Simulation summary

rev-vdW-DF2 gives GaHgCl4 (P-1) (+2.4% [100] uniaxial strain, lateral dimensions fixed) a theoretical lowest direct bandgap of 2.720 eV.